Formula & Symmetry & Method & Remark & Result \\
\hline
SnPtS4 & P2/m & MACE-MPA-0+D3(BJ) (machine-learned potential) & - & shear modulus (VRH average) 28.48 GPa; isotropic Young's modulus in the Voigt–Reuss–Hill (VRH) scheme 72.12 GPa; Poisson's ratio from the Hill-averaged bulk and shear moduli 0.266 \\
Rb3Cl2Br & P-6m2 & PBE+D3(BJ) & - & shear modulus (VRH average) 6.50 GPa; isotropic Young's modulus in the Voigt–Reuss–Hill (VRH) scheme 17.18 GPa; stiffness matrix element C11 20.78 GPa; stiffness matrix element C12 13.83 GPa; stiffness matrix element C13 10.64 GPa \\
ordered Ta0.5Nb0.5Sb & Imm2 & DFT-PBEsol & doubtful & shear modulus (VRH average) 54.18 GPa; isotropic Young's modulus in the Voigt–Reuss–Hill (VRH) scheme 144.3 GPa; Poisson's ratio from the Hill-averaged bulk and shear moduli 0.332; polycrystalline longitudinal sound velocity 4.549 km s⁻¹; transverse wave speed cT in a polycrystalline solid 2.284 km s⁻¹; θD from the mean sound velocity 277.8 K \\
TiTaSi2 & R-3m & PET-MAD-S 1.6 (machine-learned potential) & - & shear modulus (VRH average) 54.53 GPa; isotropic Young's modulus in the Voigt–Reuss–Hill (VRH) scheme 144.7 GPa; stiffness matrix element C11 215.3 GPa; stiffness matrix element C12 79.32 GPa; stiffness matrix element C13 124.3 GPa; stiffness matrix element C33 167.0 GPa \\